First-principles data

HfO2(001) (monoclinic, aminated, 3.8 bridging NH2 + 3.8 bridging OH per nm²), surface Hf atom (bonded to 5 O and N, and to O of the adsorbate; 1.2 Å below the adsorbate-free surface's top heavy atom) beside intact adsorbed H2O, adsorption density 0.95 nm⁻²
functional: r2SCAN ΔSCF on r2SCAN+rVV10 geometries
remark: its lab check passed, but had no case like this; the surface is metastable, as it has a lower form; its calibration, in a metal, may not carry over; at best metastable, as a reacted form is lower; less sure for a transition metal in a compound
Hf 4f7/2 binding energy (referenced to the vacuum level of the adsorbate-free surface, calibrated to one measured line): 20.68 eV